* Cd3S3Se2Zn2 (R3m), -4.5% uniaxial strain along [1-100], other dimensions held: PET-OMAD-S (machine-learned potential) E(ε) − E(0) 14.36 meV/atom, σ_uniaxial (tensile > 0) -4.349 GPa
* wurtzite HgTe (P63mc), -0.75% biaxial strain in the (11-20) plane: Stillinger-Weber (force field) E(ε) − E(0) 0.736 meV/atom, direction-averaged in-plane stress σip (positive for tension) -0.462 GPa
* C8Si7Sn (P3m1), +4.5% shear strain between [11-20] and [0001]: MACE-MPA-0 (machine-learned potential) E(ε) − E(0) 8.067 meV/atom, τ 5.094 GPa
* As2CaGaLi (P3m1), -1.2% biaxial strain in the (0001) plane: PBE+D3 E(ε) − E(0) 2.186 meV/atom, direction-averaged in-plane stress σip (positive for tension) -1.419 GPa
* Co5Pd3 (C2/m), -1.5% uniaxial strain along [010]: MEAM (force field) E(ε) − E(0) 2.265 meV/atom, σ_uniaxial (tensile > 0) -3.880 GPa
* Hf3O8Zr (P-4m2), -0.5% biaxial strain in the (100) plane: PET-MAD-S 1.6 (machine-learned potential) E(ε) − E(0) 0.470 meV/atom, direction-averaged in-plane stress σip (positive for tension) -1.480 GPa
* Hf2S6Ti (C2/m), +2% biaxial strain in the (001) plane: r²SCAN+D3(BJ) (remark: doubtful) E(ε) − E(0) 8.810 meV/atom
* SnGe6C (P3m1), +3% uniaxial strain along [0001]: PET-MAD-S 1.6 (machine-learned potential) E(ε) − E(0) 8.955 meV/atom, σ_uniaxial (tensile > 0) 4.377 GPa
* YSc4N5 (C2/m), +1% biaxial strain in the (001) plane: PET-OMat-S (machine-learned potential) E(ε) − E(0) 2.932 meV/atom, direction-averaged in-plane stress σip (positive for tension) 3.817 GPa
* CNNb2 (R-3m), +3.6% biaxial strain in the (0001) plane, other dimensions held: SevenNet-l3i5 (machine-learned potential) E(ε) − E(0) 51.51 meV/atom, direction-averaged in-plane stress σip (positive for tension) 18.91 GPa
* cubic O3SrTi, -3% uniaxial strain along [001]: PBEsol E(ε) − E(0) 11.43 meV/atom, σ_uniaxial (tensile > 0) -10.52 GPa
* calcite-type NNaO3, +0.75% biaxial strain in the (0001) plane: PET-OMAD-S (machine-learned potential) E(ε) − E(0) 0.276 meV/atom, direction-averaged in-plane stress σip (positive for tension) 0.464 GPa
* AlIn5P6 (Pm), -2% biaxial strain in the (001) plane: PET-MAD-S 1.6+D3(BJ) (machine-learned potential) E(ε) − E(0) 9.077 meV/atom, direction-averaged in-plane stress σip (positive for tension) -3.062 GPa
* AgBr2K (P-3m1), +1.5% biaxial strain in the (0001) plane: LDA E(ε) − E(0) 1.885 meV/atom, direction-averaged in-plane stress σip (positive for tension) 0.744 GPa
* Cu5Ni3Pt2 (C2/m), +1.5% uniaxial strain along [100]: PET-OMat-S (machine-learned potential) E(ε) − E(0) 1.809 meV/atom, σ_uniaxial (tensile > 0) 3.123 GPa
* Ge2SiSn (P3m1), -2.4% uniaxial strain along [11-20]: GFN1-xTB (tight binding) E(ε) − E(0) 3.445 meV/atom, σ_uniaxial (tensile > 0) -1.691 GPa
* GeSiO4 (Cmmm), +3% uniaxial strain along [010]: r2SCAN (remark: doubtful: it includes the strain energy of another functional's geometry) E(ε) − E(0) 13.01 meV/atom
* cubic BiRb3, +1.5% uniaxial strain along [111]: LDA E(ε) − E(0) 0.923 meV/atom, σ_uniaxial (tensile > 0) 0.425 GPa
* BiGaO3 (R3c), -2.25% biaxial strain in the (0001) plane, other dimensions held: PET-OMAD-S (machine-learned potential) E(ε) − E(0) 15.28 meV/atom, direction-averaged in-plane stress σip (positive for tension) -9.487 GPa
* zinc-blende CdS, +3% uniaxial strain along [001]: PW91 E(ε) − E(0) 2.084 meV/atom, σ_uniaxial (tensile > 0) 0.938 GPa
* N4Ta3W3 (P4mm), +1% uniaxial strain along [110], other dimensions held: MACE-MPA-0 (machine-learned potential) E(ε) − E(0) 2.107 meV/atom, σ_uniaxial (tensile > 0) 5.637 GPa
* hexagonal WSi2 (P6222), -2.4% biaxial strain in the (0001) plane: PBE E(ε) − E(0) 22.18 meV/atom, direction-averaged in-plane stress σip (positive for tension) -11.15 GPa
* 39R-CSi, -3% biaxial strain in the (11-20) plane: EDIP (force field) E(ε) − E(0) 28.86 meV/atom, direction-averaged in-plane stress σip (positive for tension) -14.97 GPa
* AsBrNaY (P4/mmm), -3% biaxial strain in the (001) plane, other dimensions held: optB88-vdW E(ε) − E(0) 24.72 meV/atom, direction-averaged in-plane stress σip (positive for tension) -5.660 GPa
* Cr5N6Ta (P-6m2), +3% biaxial strain in the (0001) plane: MACE-MPA-0 (machine-learned potential) E(ε) − E(0) 21.55 meV/atom, direction-averaged in-plane stress σip (positive for tension) 12.96 GPa
* Ni2Si2Y (I4/mmm), +1.6% uniaxial strain along [100]: PET-OMat-S (machine-learned potential) E(ε) − E(0) 2.159 meV/atom, σ_uniaxial (tensile > 0) 2.919 GPa
* Ag (R-3m), +1.5% uniaxial strain along [1-100]: PBEsol (remark: doubtful) E(ε) − E(0) 1.391 meV/atom
* AgCu5NiPt (Pmm2), +1.5% uniaxial strain along [001], other dimensions held: EAM (force field) E(ε) − E(0) 1.227 meV/atom, σ_uniaxial (tensile > 0) 2.052 GPa
* Zn4InScO7 (P63/mmc), +1% biaxial strain in the (0001) plane: r2SCAN E(ε) − E(0) 2.225 meV/atom, direction-averaged in-plane stress σip (positive for tension) 2.971 GPa
* Ge2HfSi2Ti (F222), -1.2% biaxial strain in the (001) plane: PET-OMAD-S (machine-learned potential) E(ε) − E(0) 3.780 meV/atom, direction-averaged in-plane stress σip (positive for tension) -3.277 GPa
* AlAsGaSb (P3m1), +1.8% shear strain between [1-100] and [0001]: optB88-vdW E(ε) − E(0) 0.705 meV/atom, τ 0.465 GPa
* Ag2In4LiNaS8 (C2), +4.5% biaxial strain in the (001) plane, other dimensions held: PBE (remark: doubtful: it includes the strain energy of another functional's geometry) E(ε) − E(0) 0.040 meV/atom